Calculated properties

According to r2SCAN meta-GGA, Cs1 Gd3 Na2 S6 (C2/m) (remark: doubtful) has a CBM effective mass of 0.56 m_0.